Relaxed structures from a DFT study of these cases:
- bis(cyclopentadienyl)nickel adsorbed on amorphous SiO2 with 4.1 OH per nm²
- the reaction O-H* + NiCp2 → O-Ni(C5H5)* + CpH (NiCp2 = bis(cyclopentadienyl)nickel) on amorphous SiO2 with 4.1 OH per nm²

They can include metastable forms and reference structures, such as a clean host or a free molecule. Learned potentials proposed many of the starting structures, and made any amorphous part.

A slab (C10H22NiO60Si29, net moment 2 μB), relaxed in r2SCAN+rVV10 with the first 34 atoms held:
122
Lattice="12.0481 0 0 -0.1842 12.0409 0 0 0 30" pbc="T T F"
H 6.495 8.504 6
H 1.397 2.37 6.221
H 5.891 4.253 6.189
H 11.44 11.547 6.236
O 0.269 11.59 6.618
O 0.771 2.226 6.933
O 8.161 3.645 7.092
H 10.634 4.226 7.212
Si 6.606 3.958 7.436
Si 6.571 8.685 7.449
Si 0.771 0.764 7.654
O 7.192 10.182 7.744
H 2.94 4.14 7.884
Si 9.444 3.98 8.027
O 5.941 2.668 8.148
O 7.549 7.546 8.092
O 5.076 8.57 8.086
O 2.237 0.405 8.21
O 6.488 5.182 8.481
O 9.145 0.083 8.704
O 11.695 0.874 8.784
O 9.067 5.368 8.81
O 3.884 10.753 8.875
O 9.703 2.679 8.951
Si 7.654 6.183 8.968
Si 7.948 10.878 9
Si 3.326 0.06 9.346
Si 10.2 1.178 9.301
Si 4.285 9.267 9.312
O 8.806 9.659 9.647
O 2.968 8.441 9.835
O 6.863 11.426 10.101
O 5.329 9.28 10.562
O 2.308 11.819 10.685
Si 3.013 4.298 9.328
O 3.013 5.893 9.464
O 4.472 1.164 9.662
Si 5.366 2.516 9.67
O 4.378 3.743 9.99
O 1.795 3.602 10.145
O 7.323 6.421 10.536
Si 2.849 7.022 10.576
O 6.53 2.632 10.808
O 10.36 1.101 10.903
Si 9.201 9.474 11.213
O 1.406 6.788 11.285
O 10.69 9.999 11.478
O 11.731 3.284 11.57
O 4.13 7.033 11.585
Si 1.299 3.318 11.661
O 9.006 7.96 11.716
Si 7.113 11.49 11.705
O 9.047 3.18 11.788
Si 10.456 2.359 11.928
Si 4.964 8.404 11.913
O 7.971 0.864 12.017
Si 7.611 2.434 12.007
Si 7.66 7.082 11.965
Si 2.015 0.288 12.139
O 8.182 10.359 12.1
O 1.958 1.923 12.2
O 0.34 11.793 12.377
O 6.408 7.991 12.493
O 1.711 4.576 12.639
O 5.877 11.33 12.738
Si 1.19 6.123 12.754
Si 11.428 10.578 12.794
O 3.974 9.266 12.85
O 7.951 6.043 13.164
O 0.241 9.316 13.329
O 2.782 11.641 13.262
O 10.733 1.82 13.418
O 11.737 6.124 13.387
O 7.121 2.747 13.517
O 1.973 7.189 13.715
O 10.357 11.21 13.851
Si 3.38 10.294 13.953
H 3.312 2.598 14.397
Si 1.181 8.481 14.351
Si 5.962 11.277 14.39
Si 10.302 0.674 14.48
H 8.032 10.439 14.581
Si 8.266 6.437 14.721
O 8.732 0.906 14.775
O 9.724 7.171 14.751
Si 7.39 1.838 14.867
H 0.815 3.474 14.868
Si 11.225 6.624 14.868
O 2.284 9.524 14.874
O 7.133 10.257 14.878
O 4.579 10.68 14.943
O 6.217 0.731 14.967
H 3.76 6.273 15.248
H 7.033 8.291 15.162
C 2.779 2.516 15.331
O 7.13 7.352 15.381
O 0.161 7.804 15.42
C 1.464 2.996 15.587
O 8.412 5.072 15.602
O 11.125 0.796 15.852
H 11.951 1.294 15.907
O 11.184 5.383 15.925
H 7.628 3.675 16.047
H 9.3 4.945 15.972
O 7.326 2.753 16.174
H -0.033 5.026 16.264
C 3.71 5.938 16.272
C 3.277 1.936 16.526
H 5.636 4.848 16.537
H 4.258 1.501 16.649
Ni 2.88 4.036 16.878
C 1.156 2.718 16.957
C 4.706 5.196 16.956
H 1.728 6.716 16.972
C 2.628 6.155 17.175
C 2.28 2.06 17.529
H 0.236 2.957 17.473
C 4.248 4.951 18.278
C 2.964 5.544 18.416
H 2.364 1.731 18.553
H 4.771 4.384 19.033
H 2.346 5.525 19.3

A slab (C10H22NiO60Si29, net moment 2 μB), relaxed in r2SCAN+rVV10 with the first 34 atoms held:
122
Lattice="12.0481 0 0 -0.1842 12.0409 0 0 0 30" pbc="T T F"
H 6.495 8.504 6
H 1.397 2.37 6.221
H 5.891 4.253 6.189
H 11.44 11.547 6.236
O 0.269 11.59 6.618
O 0.771 2.226 6.933
O 8.161 3.645 7.092
H 10.634 4.226 7.212
Si 6.606 3.958 7.436
Si 6.571 8.685 7.449
Si 0.771 0.764 7.654
O 7.192 10.182 7.744
H 2.94 4.14 7.884
Si 9.444 3.98 8.027
O 5.941 2.668 8.148
O 7.549 7.546 8.092
O 5.076 8.57 8.086
O 2.237 0.405 8.21
O 6.488 5.182 8.481
O 9.145 0.083 8.704
O 11.695 0.874 8.784
O 9.067 5.368 8.81
O 3.884 10.753 8.875
O 9.703 2.679 8.951
Si 7.654 6.183 8.968
Si 7.948 10.878 9
Si 3.326 0.06 9.346
Si 10.2 1.178 9.301
Si 4.285 9.267 9.312
O 8.806 9.659 9.647
O 2.968 8.441 9.835
O 6.863 11.426 10.101
O 5.329 9.28 10.562
O 2.308 11.819 10.685
Si 3.018 4.297 9.326
O 3.033 5.894 9.454
O 4.474 1.162 9.662
Si 5.368 2.514 9.672
O 4.379 3.74 9.992
O 1.797 3.606 10.14
O 7.327 6.417 10.539
Si 2.849 7.019 10.565
O 6.527 2.631 10.817
O 10.357 1.1 10.903
O 1.392 6.776 11.244
Si 9.195 9.473 11.214
O 10.683 10.003 11.479
O 11.729 3.282 11.561
O 4.12 7.033 11.588
Si 1.297 3.32 11.655
O 9.003 7.96 11.719
Si 7.11 11.492 11.707
O 9.045 3.182 11.788
Si 10.454 2.36 11.926
Si 4.961 8.402 11.912
O 7.971 0.865 12.021
Si 7.611 2.435 12.015
Si 7.659 7.079 11.971
Si 2.008 0.288 12.135
O 8.175 10.357 12.101
O 1.955 1.925 12.198
O 0.332 11.798 12.368
O 6.404 7.986 12.492
O 1.7 4.584 12.628
Si 1.169 6.13 12.72
O 5.873 11.339 12.74
Si 11.421 10.584 12.793
O 3.979 9.269 12.851
O 7.947 6.047 13.177
O 0.23 9.325 13.334
O 2.773 11.637 13.256
O 10.731 1.826 13.418
O 11.72 6.136 13.354
O 7.134 2.748 13.532
O 1.955 7.209 13.661
O 10.359 11.215 13.855
Si 3.377 10.293 13.951
Si 1.177 8.482 14.34
H 3.159 2.032 14.438
Si 5.957 11.287 14.393
Si 10.314 0.678 14.484
H 3.644 5.969 14.558
H 8.029 10.464 14.61
Si 8.267 6.445 14.735
O 8.741 0.888 14.775
H 0.834 3.334 14.817
O 9.732 7.167 14.758
Si 7.41 1.831 14.879
Si 11.231 6.615 14.85
O 2.284 9.517 14.869
O 7.125 10.264 14.88
O 4.57 10.695 14.942
O 6.223 0.739 14.976
H 7.052 8.316 15.161
H 5.637 4.356 15.271
C 2.668 2.187 15.384
O 7.15 7.381 15.394
O 0.179 7.781 15.413
C 1.446 2.89 15.589
O 8.413 5.08 15.616
C 3.883 5.682 15.567
O 11.153 0.803 15.845
H 11.936 1.366 15.907
O 11.21 5.352 15.881
C 4.957 4.844 15.95
H 9.31 4.938 15.958
H 7.648 3.67 16.075
O 7.385 2.734 16.194
H -0.001 4.997 16.201
C 3.154 1.769 16.649
Ni 3.094 3.928 16.573
C 3.189 6.078 16.745
H 4.074 1.231 16.818
H 2.329 6.73 16.795
C 1.187 2.909 16.997
C 4.941 4.719 17.365
H 0.328 3.336 17.494
C 2.246 2.218 17.643
C 3.848 5.482 17.858
H 5.619 4.117 17.951
H 2.343 2.069 18.707
H 3.56 5.584 18.893

A slab (C10H22NiO60Si29, net moment 2 μB), relaxed in r2SCAN+rVV10 with the first 34 atoms held:
122
Lattice="12.0481 0 0 -0.1842 12.0409 0 0 0 30" pbc="T T F"
H 6.495 8.504 6
H 1.397 2.37 6.221
H 5.891 4.253 6.189
H 11.44 11.547 6.236
O 0.269 11.59 6.618
O 0.771 2.226 6.933
O 8.161 3.645 7.092
H 10.634 4.226 7.212
Si 6.606 3.958 7.436
Si 6.571 8.685 7.449
Si 0.771 0.764 7.654
O 7.192 10.182 7.744
H 2.94 4.14 7.884
Si 9.444 3.98 8.027
O 5.941 2.668 8.148
O 7.549 7.546 8.092
O 5.076 8.57 8.086
O 2.237 0.405 8.21
O 6.488 5.182 8.481
O 9.145 0.083 8.704
O 11.695 0.874 8.784
O 9.067 5.368 8.81
O 3.884 10.753 8.875
O 9.703 2.679 8.951
Si 7.654 6.183 8.968
Si 7.948 10.878 9
Si 3.326 0.06 9.346
Si 10.2 1.178 9.301
Si 4.285 9.267 9.312
O 8.806 9.659 9.647
O 2.968 8.441 9.835
O 6.863 11.426 10.101
O 5.329 9.28 10.562
O 2.308 11.819 10.685
Si 3.018 4.297 9.326
O 3.03 5.893 9.455
O 4.473 1.162 9.662
Si 5.368 2.514 9.671
O 4.38 3.741 9.992
O 1.797 3.605 10.142
O 7.326 6.416 10.538
Si 2.85 7.019 10.567
O 6.529 2.63 10.813
O 10.359 1.102 10.903
Si 9.198 9.473 11.213
O 1.395 6.774 11.251
O 10.686 9.998 11.481
O 11.73 3.285 11.563
O 4.123 7.033 11.586
Si 1.298 3.319 11.656
O 9.004 7.959 11.717
Si 7.112 11.492 11.706
O 9.046 3.182 11.788
Si 10.456 2.362 11.926
Si 4.962 8.402 11.912
O 7.972 0.865 12.022
Si 7.612 2.436 12.012
Si 7.661 7.08 11.969
Si 2.01 0.286 12.137
O 8.177 10.357 12.1
O 1.953 1.922 12.197
O 0.336 11.79 12.377
O 6.406 7.987 12.491
O 1.707 4.58 12.631
Si 1.178 6.127 12.727
O 5.875 11.339 12.738
Si 11.418 10.58 12.799
O 3.981 9.268 12.851
O 7.952 6.049 13.175
O 2.779 11.638 13.257
O 10.734 1.827 13.418
O 11.731 6.126 13.368
O 0.221 9.321 13.35
O 7.128 2.752 13.526
O 1.963 7.208 13.667
O 10.344 11.216 13.848
Si 3.381 10.294 13.952
Si 1.18 8.479 14.348
H 3.177 2.153 14.429
Si 5.961 11.287 14.391
Si 10.311 0.68 14.482
H 8.034 10.46 14.589
Si 8.272 6.452 14.732
O 8.742 0.911 14.783
H 0.842 3.421 14.837
O 9.739 7.17 14.756
Si 7.402 1.842 14.876
H 3.502 6.152 14.931
Si 11.235 6.612 14.86
O 2.287 9.518 14.87
O 7.133 10.268 14.876
O 4.576 10.692 14.943
O 6.223 0.74 14.972
H 7.059 8.325 15.155
C 2.662 2.241 15.371
H 5.553 4.518 15.438
O 7.154 7.389 15.386
O 0.19 7.772 15.425
C 1.435 2.927 15.593
O 8.408 5.087 15.616
O 11.167 0.775 15.835
H 11.914 1.382 15.924
O 11.197 5.355 15.898
C 3.767 5.76 15.898
H 9.3 4.946 15.97
H 7.627 3.684 16.069
O 7.353 2.751 16.187
C 4.868 4.911 16.173
H -0.02 5.009 16.243
C 3.113 1.729 16.615
Ni 3.039 3.888 16.707
H 4.028 1.178 16.769
C 1.136 2.843 16.991
C 3.079 6 17.122
H 2.205 6.621 17.251
H 0.267 3.243 17.495
C 2.177 2.102 17.614
C 4.875 4.627 17.564
H 5.575 3.979 18.069
C 3.77 5.3 18.153
H 2.245 1.875 18.666
H 3.493 5.274 19.195

A slab (C10H22NiO60Si29, net moment 2 μB), relaxed in r2SCAN+rVV10 with the first 34 atoms held:
122
Lattice="12.0481 0 0 -0.1842 12.0409 0 0 0 30" pbc="T T F"
H 6.495 8.504 6
H 1.397 2.37 6.221
H 5.891 4.253 6.189
H 11.44 11.547 6.236
O 0.269 11.59 6.618
O 0.771 2.226 6.933
O 8.161 3.645 7.092
H 10.634 4.226 7.212
Si 6.606 3.958 7.436
Si 6.571 8.685 7.449
Si 0.771 0.764 7.654
O 7.192 10.182 7.744
H 2.94 4.14 7.884
Si 9.444 3.98 8.027
O 5.941 2.668 8.148
O 7.549 7.546 8.092
O 5.076 8.57 8.086
O 2.237 0.405 8.21
O 6.488 5.182 8.481
O 9.145 0.083 8.704
O 11.695 0.874 8.784
O 9.067 5.368 8.81
O 3.884 10.753 8.875
O 9.703 2.679 8.951
Si 7.654 6.183 8.968
Si 7.948 10.878 9
Si 3.326 0.06 9.346
Si 10.2 1.178 9.301
Si 4.285 9.267 9.312
O 8.806 9.659 9.647
O 2.968 8.441 9.835
O 6.863 11.426 10.101
O 5.329 9.28 10.562
O 2.308 11.819 10.685
Si 3.019 4.298 9.326
O 3.034 5.894 9.452
O 4.474 1.162 9.662
Si 5.368 2.514 9.672
O 4.38 3.74 9.992
O 1.797 3.606 10.141
O 7.327 6.417 10.539
Si 2.849 7.019 10.564
O 6.527 2.631 10.817
O 10.357 1.1 10.903
O 1.391 6.773 11.241
Si 9.195 9.473 11.215
O 10.681 10.005 11.481
O 11.729 3.282 11.56
O 4.12 7.032 11.586
Si 1.297 3.32 11.655
O 9.003 7.96 11.719
Si 7.109 11.492 11.707
O 9.045 3.182 11.789
Si 10.454 2.361 11.926
Si 4.96 8.402 11.912
O 7.97 0.865 12.021
Si 7.611 2.435 12.015
Si 7.659 7.079 11.971
Si 2.008 0.289 12.134
O 8.174 10.357 12.102
O 1.955 1.925 12.199
O 0.331 11.8 12.368
O 6.403 7.986 12.492
O 1.699 4.584 12.628
Si 1.167 6.13 12.718
O 5.872 11.34 12.739
Si 11.421 10.586 12.794
O 3.979 9.27 12.85
O 7.947 6.047 13.178
O 11.717 6.137 13.349
O 0.229 9.328 13.334
O 2.772 11.636 13.255
O 10.731 1.827 13.418
O 7.134 2.748 13.533
O 1.953 7.209 13.658
O 10.362 11.218 13.859
Si 3.376 10.293 13.951
Si 1.175 8.482 14.339
H 3.173 2.008 14.439
Si 5.956 11.286 14.392
Si 10.312 0.682 14.486
H 3.648 5.945 14.512
H 8.027 10.462 14.606
Si 8.266 6.444 14.736
O 8.739 0.889 14.776
H 0.845 3.304 14.82
Si 11.231 6.613 14.848
O 9.732 7.164 14.76
Si 7.408 1.832 14.88
O 2.282 9.517 14.868
O 7.124 10.263 14.879
O 4.569 10.695 14.942
O 6.221 0.739 14.975
H 5.648 4.35 15.237
H 7.053 8.315 15.162
C 2.687 2.17 15.386
O 7.151 7.38 15.397
O 0.179 7.78 15.411
C 3.891 5.671 15.523
C 1.464 2.869 15.592
O 8.412 5.078 15.617
O 11.141 0.818 15.853
H 11.952 1.342 15.904
C 4.969 4.844 15.914
O 11.214 5.346 15.875
H 9.31 4.933 15.956
H 7.645 3.669 16.078
O 7.381 2.733 16.195
H 0.004 4.99 16.191
Ni 3.113 3.926 16.556
C 3.184 1.769 16.653
C 3.199 6.078 16.699
H 2.337 6.727 16.745
H 4.107 1.237 16.822
C 1.213 2.901 17
C 4.962 4.738 17.33
H 0.354 3.327 17.498
C 2.278 2.222 17.647
C 3.868 5.503 17.817
H 5.646 4.149 17.921
H 2.382 2.083 18.712
H 3.586 5.619 18.852

A slab (C10H22NiO60Si29, net moment 2 μB), relaxed in r2SCAN+rVV10 with the first 34 atoms held:
122
Lattice="12.0481 0 0 -0.1842 12.0409 0 0 0 30" pbc="T T F"
H 6.495 8.504 6
H 1.397 2.37 6.221
H 5.891 4.253 6.189
H 11.44 11.547 6.236
O 0.269 11.59 6.618
O 0.771 2.226 6.933
O 8.161 3.645 7.092
H 10.634 4.226 7.212
Si 6.606 3.958 7.436
Si 6.571 8.685 7.449
Si 0.771 0.764 7.654
O 7.192 10.182 7.744
H 2.94 4.14 7.884
Si 9.444 3.98 8.027
O 5.941 2.668 8.148
O 7.549 7.546 8.092
O 5.076 8.57 8.086
O 2.237 0.405 8.21
O 6.488 5.182 8.481
O 9.145 0.083 8.704
O 11.695 0.874 8.784
O 9.067 5.368 8.81
O 3.884 10.753 8.875
O 9.703 2.679 8.951
Si 7.654 6.183 8.968
Si 7.948 10.878 9
Si 3.326 0.06 9.346
Si 10.2 1.178 9.301
Si 4.285 9.267 9.312
O 8.806 9.659 9.647
O 2.968 8.441 9.835
O 6.863 11.426 10.101
O 5.329 9.28 10.562
O 2.308 11.819 10.685
Si 3.009 4.291 9.332
O 2.991 5.886 9.473
O 4.471 1.166 9.662
Si 5.366 2.517 9.669
O 4.383 3.75 9.987
O 1.807 3.571 10.151
O 7.317 6.419 10.535
Si 2.845 7.023 10.581
O 6.533 2.63 10.805
O 10.36 1.097 10.902
Si 9.2 9.468 11.212
O 1.41 6.802 11.305
O 10.693 9.978 11.485
O 11.736 3.276 11.568
O 4.136 7.03 11.577
Si 1.304 3.309 11.672
O 8.999 7.956 11.711
Si 7.115 11.493 11.703
O 9.053 3.179 11.788
Si 10.461 2.357 11.925
Si 4.963 8.401 11.911
O 7.978 0.864 12.014
Si 7.616 2.435 12.001
Si 7.654 7.08 11.964
Si 2.013 0.28 12.142
O 8.187 10.363 12.103
O 1.952 1.912 12.228
O 0.338 11.776 12.371
O 6.41 8.001 12.49
O 1.716 4.574 12.63
O 5.877 11.34 12.734
Si 1.196 6.117 12.769
Si 11.444 10.549 12.795
O 3.975 9.262 12.851
O 7.933 6.045 13.166
O 0.266 9.3 13.336
O 2.769 11.627 13.271
O 10.738 1.803 13.411
O 11.737 6.134 13.379
O 7.126 2.743 13.513
O 1.989 7.166 13.739
O 10.376 11.178 13.867
Si 3.375 10.28 13.957
Si 1.191 8.449 14.37
Si 5.962 11.285 14.385
Si 10.306 0.655 14.454
H 8.008 10.386 14.465
Si 8.252 6.465 14.719
O 9.707 7.21 14.715
O 8.744 0.896 14.768
Si 7.406 1.84 14.861
Si 11.198 6.621 14.857
O 2.29 9.507 14.889
O 7.136 10.26 14.858
O 4.577 10.687 14.939
O 6.232 0.733 14.977
H 3.546 3.91 14.994
H 1.431 2.243 15.103
H 7.026 8.328 15.135
O 7.117 7.392 15.367
O 0.151 7.787 15.427
O 8.388 5.117 15.62
C 2.77 3.916 15.744
O 11.231 0.865 15.766
C 1.657 3.037 15.797
H 9.305 4.972 15.924
O 11.068 5.377 15.883
H 7.635 3.706 16.023
O 7.392 2.764 16.16
H 11.832 4.85 16.188
H 11.286 0.156 16.409
H 4.107 0.265 16.752
C 2.699 4.792 16.861
C 0.893 3.363 16.956
H 3.411 5.565 17.105
H 0.008 2.844 17.29
C 3.932 0.867 17.63
H 5.687 2.246 17.637
Ni 2.845 2.732 17.592
C 1.543 4.454 17.614
C 4.771 1.914 18.101
H 1.998 0.071 18.413
C 2.819 0.765 18.508
H 1.219 4.925 18.529
C 4.172 2.459 19.269
C 2.966 1.75 19.521
H 4.557 3.281 19.854
H 2.274 1.941 20.327

A slab (C10H22NiO60Si29, net moment 2 μB), relaxed in r2SCAN+rVV10 with the first 34 atoms held:
122
Lattice="12.0481 0 0 -0.1842 12.0409 0 0 0 30" pbc="T T F"
H 6.495 8.504 6
H 1.397 2.37 6.221
H 5.891 4.253 6.189
H 11.44 11.547 6.236
O 0.269 11.59 6.618
O 0.771 2.226 6.933
O 8.161 3.645 7.092
H 10.634 4.226 7.212
Si 6.606 3.958 7.436
Si 6.571 8.685 7.449
Si 0.771 0.764 7.654
O 7.192 10.182 7.744
H 2.94 4.14 7.884
Si 9.444 3.98 8.027
O 5.941 2.668 8.148
O 7.549 7.546 8.092
O 5.076 8.57 8.086
O 2.237 0.405 8.21
O 6.488 5.182 8.481
O 9.145 0.083 8.704
O 11.695 0.874 8.784
O 9.067 5.368 8.81
O 3.884 10.753 8.875
O 9.703 2.679 8.951
Si 7.654 6.183 8.968
Si 7.948 10.878 9
Si 3.326 0.06 9.346
Si 10.2 1.178 9.301
Si 4.285 9.267 9.312
O 8.806 9.659 9.647
O 2.968 8.441 9.835
O 6.863 11.426 10.101
O 5.329 9.28 10.562
O 2.308 11.819 10.685
Si 3.017 4.297 9.327
O 3.029 5.893 9.457
O 4.474 1.162 9.662
Si 5.368 2.514 9.672
O 4.379 3.741 9.991
O 1.796 3.605 10.141
O 7.326 6.417 10.538
Si 2.849 7.02 10.568
O 6.527 2.632 10.817
O 10.358 1.101 10.903
Si 9.197 9.472 11.213
O 1.394 6.778 11.251
O 10.686 9.999 11.475
O 11.729 3.283 11.565
O 4.121 7.034 11.588
Si 1.297 3.32 11.657
O 9.003 7.959 11.718
Si 7.111 11.492 11.706
O 9.046 3.182 11.789
Si 10.455 2.359 11.927
Si 4.961 8.403 11.913
O 7.973 0.865 12.018
Si 7.612 2.435 12.014
Si 7.659 7.08 11.97
Si 2.009 0.289 12.135
O 8.177 10.357 12.101
O 1.955 1.925 12.199
O 0.333 11.797 12.367
O 6.404 7.987 12.492
O 1.701 4.583 12.631
Si 1.172 6.13 12.726
O 5.876 11.341 12.741
Si 11.424 10.581 12.789
O 3.979 9.271 12.85
O 7.947 6.046 13.174
O 0.237 9.323 13.327
O 2.774 11.638 13.257
O 10.733 1.823 13.419
O 11.722 6.136 13.358
O 7.134 2.745 13.532
O 1.958 7.204 13.671
O 10.357 11.208 13.849
Si 3.378 10.295 13.952
Si 1.179 8.483 14.34
H 3.153 2.095 14.447
Si 5.959 11.286 14.394
Si 10.314 0.671 14.481
H 3.655 5.974 14.647
H 8.028 10.452 14.6
Si 8.267 6.444 14.732
O 8.742 0.887 14.773
H 0.81 3.362 14.826
O 9.729 7.172 14.754
Si 7.411 1.831 14.878
Si 11.228 6.621 14.851
O 2.285 9.519 14.869
O 7.125 10.26 14.88
O 4.571 10.695 14.943
O 6.225 0.737 14.979
H 7.045 8.309 15.161
C 2.647 2.221 15.39
O 7.146 7.373 15.392
O 0.175 7.79 15.412
H 5.632 4.4 15.498
C 1.416 2.906 15.595
O 8.418 5.079 15.613
C 3.84 5.7 15.672
O 11.16 0.779 15.839
H 11.92 1.371 15.918
O 11.203 5.364 15.889
H 9.314 4.944 15.96
H 7.662 3.667 16.074
C 4.903 4.884 16.127
O 7.386 2.736 16.192
H -0.008 5.013 16.216
Ni 3.025 3.937 16.639
C 3.12 1.776 16.651
H 4.043 1.243 16.821
C 3.069 6.091 16.803
H 2.197 6.728 16.797
C 1.137 2.888 16.999
H 0.267 3.297 17.494
C 4.804 4.768 17.538
C 2.193 2.189 17.643
C 3.67 5.514 17.958
H 5.458 4.187 18.17
H 2.275 2.014 18.704
H 3.318 5.62 18.973

A slab (C5H16NiO60Si29, net moment 2 μB), relaxed in r2SCAN+rVV10 with the first 34 atoms held:
111
Lattice="12.0481 0 0 -0.1842 12.0409 0 0 0 30" pbc="T T F"
H 6.495 8.504 6
H 1.397 2.37 6.221
H 5.891 4.253 6.189
H 11.44 11.547 6.236
O 0.269 11.59 6.618
O 0.771 2.226 6.933
O 8.161 3.645 7.092
H 10.634 4.226 7.212
Si 6.606 3.958 7.436
Si 6.571 8.685 7.449
Si 0.771 0.764 7.654
O 7.192 10.182 7.744
H 2.94 4.14 7.884
Si 9.444 3.98 8.027
O 5.941 2.668 8.148
O 7.549 7.546 8.092
O 5.076 8.57 8.086
O 2.237 0.405 8.21
O 6.488 5.182 8.481
O 9.145 0.083 8.704
O 11.695 0.874 8.784
O 9.067 5.368 8.81
O 3.884 10.753 8.875
O 9.703 2.679 8.951
Si 7.654 6.183 8.968
Si 7.948 10.878 9
Si 3.326 0.06 9.346
Si 10.2 1.178 9.301
Si 4.285 9.267 9.312
O 8.806 9.659 9.647
O 2.968 8.441 9.835
O 6.863 11.426 10.101
O 5.329 9.28 10.562
O 2.308 11.819 10.685
Si 3.015 4.296 9.331
O 3.016 5.892 9.457
O 4.473 1.163 9.661
Si 5.364 2.516 9.667
O 4.387 3.748 9.989
O 1.811 3.592 10.156
O 7.315 6.426 10.532
Si 2.849 7.019 10.572
O 6.534 2.622 10.804
O 10.341 1.09 10.904
Si 9.201 9.468 11.211
O 1.407 6.784 11.276
O 11.735 3.265 11.544
O 10.688 9.992 11.48
O 4.135 7.028 11.576
Si 1.302 3.313 11.673
O 9 7.958 11.715
Si 7.108 11.484 11.702
O 9.051 3.173 11.78
Si 10.463 2.352 11.926
Si 4.962 8.397 11.91
Si 7.617 2.437 11.996
Si 7.657 7.078 11.965
Si 2.008 0.285 12.141
O 7.946 0.859 12.061
O 8.178 10.355 12.102
O 1.96 1.918 12.218
O 0.329 11.795 12.366
O 6.408 7.992 12.5
O 1.694 4.576 12.642
Si 1.171 6.123 12.748
O 5.862 11.304 12.72
Si 11.414 10.587 12.797
O 3.973 9.254 12.854
O 7.944 6.023 13.145
O 11.712 6.158 13.346
O 2.764 11.621 13.266
O 10.736 1.826 13.415
O 0.226 9.338 13.358
O 7.128 2.774 13.513
O 1.961 7.187 13.707
O 10.321 11.231 13.827
Si 3.361 10.272 13.954
Si 1.158 8.461 14.357
H 7.998 10.355 14.412
Si 5.949 11.254 14.364
Si 10.342 0.695 14.503
Si 8.282 6.359 14.715
O 9.709 7.15 14.745
O 8.773 1.01 14.84
Si 7.387 1.83 14.821
O 6.224 0.719 14.933
Si 11.215 6.575 14.866
O 2.276 9.5 14.884
O 7.147 10.271 14.864
O 4.569 10.674 14.94
H 6.983 8.16 15.144
O 7.133 7.246 15.418
O 0.14 7.779 15.419
O 8.558 5.006 15.545
O 11.238 0.775 15.812
H 7.892 4.343 15.799
O 11.326 5.336 15.886
H 10.496 4.853 16.003
O 7.253 2.795 16.134
H 9.82 9.089 16.397
H 6.486 2.653 16.691
Ni 10.863 11.661 17.161
C 10.041 9.696 17.262
H 8.15 10.834 17.571
H 0.119 9.178 17.685
C 11.289 9.749 17.943
C 9.158 10.617 17.889
C 11.177 10.702 18.995
C 9.86 11.241 18.959
H 9.472 12.009 19.61
H -0.09 10.98 19.685

A slab (C5H16NiO60Si29, net moment 2 μB), relaxed in r2SCAN+rVV10 with the first 34 atoms held:
111
Lattice="12.0481 0 0 -0.1842 12.0409 0 0 0 30" pbc="T T F"
H 6.495 8.504 6
H 1.397 2.37 6.221
H 5.891 4.253 6.189
H 11.44 11.547 6.236
O 0.269 11.59 6.618
O 0.771 2.226 6.933
O 8.161 3.645 7.092
H 10.634 4.226 7.212
Si 6.606 3.958 7.436
Si 6.571 8.685 7.449
Si 0.771 0.764 7.654
O 7.192 10.182 7.744
H 2.94 4.14 7.884
Si 9.444 3.98 8.027
O 5.941 2.668 8.148
O 7.549 7.546 8.092
O 5.076 8.57 8.086
O 2.237 0.405 8.21
O 6.488 5.182 8.481
O 9.145 0.083 8.704
O 11.695 0.874 8.784
O 9.067 5.368 8.81
O 3.884 10.753 8.875
O 9.703 2.679 8.951
Si 7.654 6.183 8.968
Si 7.948 10.878 9
Si 3.326 0.06 9.346
Si 10.2 1.178 9.301
Si 4.285 9.267 9.312
O 8.806 9.659 9.647
O 2.968 8.441 9.835
O 6.863 11.426 10.101
O 5.329 9.28 10.562
O 2.308 11.819 10.685
Si 3.015 4.298 9.33
O 3.017 5.894 9.456
O 4.471 1.164 9.662
Si 5.364 2.515 9.669
O 4.385 3.748 9.989
O 1.809 3.597 10.159
O 7.316 6.423 10.532
Si 2.851 7.019 10.572
O 6.52 2.619 10.821
O 10.337 1.087 10.902
Si 9.202 9.468 11.213
O 1.408 6.781 11.274
O 11.729 3.262 11.543
O 10.686 9.995 11.494
O 4.136 7.028 11.576
Si 1.294 3.314 11.672
O 9.002 7.956 11.71
Si 7.108 11.481 11.703
O 9.04 3.177 11.758
Si 10.449 2.355 11.916
Si 4.966 8.397 11.911
Si 7.614 2.436 12.006
Si 7.66 7.076 11.964
Si 2.002 0.283 12.137
O 7.943 0.857 12.07
O 8.181 10.357 12.101
O 1.957 1.919 12.221
O 0.325 11.798 12.37
O 6.411 7.992 12.495
O 1.682 4.575 12.651
Si 1.167 6.13 12.748
O 5.861 11.295 12.719
Si 11.418 10.582 12.812
O 3.975 9.255 12.853
O 7.945 6.024 13.146
O 11.708 6.167 13.344
O 2.763 11.624 13.264
O 10.697 1.828 13.404
O 0.243 9.334 13.353
O 7.161 2.769 13.536
O 1.965 7.183 13.71
O 10.346 11.227 13.861
Si 3.362 10.272 13.951
Si 1.164 8.459 14.366
Si 5.958 11.239 14.364
Si 10.366 0.696 14.518
H 8.011 10.343 14.49
H 3.171 1.877 14.64
Si 8.276 6.382 14.715
O 9.703 7.169 14.735
Si 7.419 1.813 14.835
O 6.259 0.699 14.931
O 8.8 0.973 14.897
Si 11.204 6.594 14.862
O 2.282 9.502 14.886
O 7.127 10.226 14.861
O 4.563 10.688 14.939
H 7.01 8.199 15.172
H 1.717 4.049 15.285
O 7.118 7.265 15.399
O 0.145 7.776 15.421
C 2.766 2.104 15.613
O 8.559 5.036 15.558
O 11.312 0.834 15.777
H 7.902 4.353 15.781
O 11.303 5.333 15.867
C 2.009 3.258 15.956
H 10.448 4.888 15.98
O 7.247 2.828 16.1
Ni 0.827 1.529 16.271
H 3.36 0.323 16.821
C 2.869 1.283 16.77
H 7.25 2.455 16.984
C 1.648 3.158 17.327
C 2.177 1.935 17.83
H 1.039 3.867 17.866
H 2.046 1.551 18.83
